crystal	space group	theory	ΔE_RPA relative to the competing phase mixture [meV atom⁻¹]
Sc2HgB3	P-3m1, #164	the RPA on the rivals' mixture (on r2SCAN's orbitals)	32
Hf3ReSi3	Cmcm	the RPA on the rivals' mixture (on r2SCAN's orbitals)	74
Ta6In3C4	P-6m2	the RPA on the rivals' mixture (on r2SCAN's orbitals)	31
ScHf2NbC3N	Pmma	the RPA on the rivals' mixture (on r2SCAN's orbitals)	42